{"compound": "atomic I adsorbed on Ru(0001) precovered with 1.9 chd per nm²", "system": "1.59 nm² cell, chd: 1,3-cyclohexadiene", "method": "rev-vdW-DF2", "remark": "this method missed its lab check on clean surfaces; the clean surface's cell may differ in width", "change in adsorption energy from the clean surface (positive if weaker) [eV]": 0.12}
{"compound": "Co(Me-amd)2 adsorbed on Si-terminated CoSi2(111) precovered with 6.1 I per nm²", "system": "1.49 nm² cell, Me-amd: N,N'-dimethylacetamidinate", "method": "rev-vdW-DF2", "remark": "this method missed its lab check on clean surfaces; an adsorbed state may be short-lived; the search may have missed a lower arrangement of the layer; it binds differently on the clean surface", "change in adsorption energy from the clean surface (positive if weaker) [eV]": 2.95}
{"compound": "EtCp adsorbed on Ni/Si-terminated NiSi(111) precovered with 1.3 (EtCp) per nm²", "system": "simulation cell of 1.54 nm² in the surface plane", "method": "r2SCAN+rVV10//rev-vdW-DF2", "remark": "the same calculation in rev-vdW-DF2 missed its lab check on clean surfaces; the clean surface's cell may differ in width", "change in adsorption energy from the clean surface (positive if weaker) [eV]": 0.25}
{"compound": "SiH2I2 adsorbed on Si-terminated TaSi2(10-12) precovered with 7.9 CH3O per nm²", "system": "1.53 nm² cell", "method": "optB88-vdW//rev-vdW-DF2", "remark": "the same calculation in rev-vdW-DF2 missed its lab check on clean surfaces; the surface itself rearranges; the layer rearranges into a lower form than its reference; an adsorbed state may be short-lived; it may split as it lands; the layer has a lower arrangement that the search missed; the search may have missed a lower arrangement of the layer; may include a further rebuilding of the surface; it binds differently on the clean surface", "change in adsorption energy from the clean surface (positive if weaker) [eV]": 0.60}
{"compound": "Al(N(CH3)2)3 adsorbed on Al/Ni-terminated NiAl(110) precovered with 3.0 (EtCp) per nm²", "system": "1.64 nm² cell", "method": "r2SCAN+rVV10//rev-vdW-DF2", "remark": "the same calculation in rev-vdW-DF2 missed its lab check on clean surfaces; it may split as it lands; it binds differently on the clean surface", "change in adsorption energy from the clean surface (positive if weaker) [eV]": 1.86}
{"compound": "Ir(C2H4)2(acetylacetonate) adsorbed on the Ir(111) surface pre-covered by 15.5 Zn atoms per nm²", "system": "1.61 nm² cell, acac: acetylacetonate", "method": "rev-vdW-DF2", "remark": "this method missed its lab check on clean surfaces; it may split as it lands; it binds differently on the clean surface", "change in adsorption energy from the clean surface (positive if weaker) [eV]": 1.66}
{"compound": "SiH2I at Ni-terminated Ni2Si(100) (δ phase, b < a < c axis convention) precovered by 2.9 PF3 per nm²", "system": "simulation cell of 1.05 nm² in the surface plane", "method": "r2SCAN+rVV10//rev-vdW-DF2", "remark": "the same calculation in rev-vdW-DF2 missed its lab check on clean surfaces; the layer rearranges into a higher form than its reference, and a lower one may exist; a pose with a barely broken bond is lower; an adsorbed state may be short-lived", "change in adsorption energy from the clean surface (positive if weaker) [eV]": 0.59}
{"compound": "RuCl2(CO)3 on Al-terminated RuAl(100) with 1.9 preadsorbed CH3CH(CH2)CH3 per nm²", "system": "simulation cell of 1.07 nm² in the surface plane", "method": "optB88-vdW//rev-vdW-DF2", "remark": "the same calculation in rev-vdW-DF2 missed its lab check on clean surfaces; it may split as it lands; an adsorbed state may be short-lived", "change in adsorption energy from the clean surface (positive if weaker) [eV]": -0.04}